With r²SCAN+rVV10, we obtain for TlCaVO₄ (P2₁/m, No. 11) a V/N of 16.9 A^3/atom.